When the (001) surface of tetragonal Rh₂WO₆ (P4₂/mnm) (9.0-Å-thick slab) is calculated with rMS-RPBEl (remark: doubtful: the gap is so narrow that the bands may be crossed or inverted), the calculated band gap is 0.09 eV.
When a neutral Mo vacancy in Rb2MoBr5I (I4mm) (36-atom cell, from the pure elements) is calculated with vdW-DF2 (remark: doubtful: it includes the strain energy of another functional's geometry), the formation energy is 3.69 eV.
Experimentally, Zn2SiO4 (R-3) has a formation enthalpy of -1636.7 kJ/mol, or -2.4233 eV/atom (298 K). When Zn2SiO4-V (Imma) is calculated with r2SCAN-L (remark: doubtful: it includes the strain energy of another functional's geometry), the formation energy is -2.07 eV/atom.
We ran GGA-PBEsol on cubic YIn₃N₄ (Pm3̄m) and found that its lattice constant a is 4.713 Å.